At the r2SCAN meta-GGA level, strontium replacing beryllium (Sr(Be)) in wurtzite BeO (P63mc) (remark: may be far off, from a poor partition) shows a Q_Bader(Sr), q = 0 of 1.49 e and a Q_Bader(Sr), q = -2 of 1.37 e.
According to r2SCAN+rVV10, a top Sr atom (originally bonded to 7 F) carrying 1 dmae (the surface has 1 F fewer; dmae = 2-dimethylaminoethoxide) on SrF2(111) (1.29 nm² cell) has a Bader partial charge on the strontium atom of 1.71 e, a sum of the Bader charges of the ligands of -0.81 e, an outward relaxation of the Sr atom of 0.00 Å, a shortest Sr–surface bond length of 2.47 Å and a Nb(Sr–surface), remaining of 6.